First-principles data

1. SrTa2O6 (P-31m), (11-20) surface, 10.6 Å film: HISS calculated electronic band gap 6.7 eV; vs observed: bulk SrTa2O6 (phase not stated): band gap 4.4 eV (powder)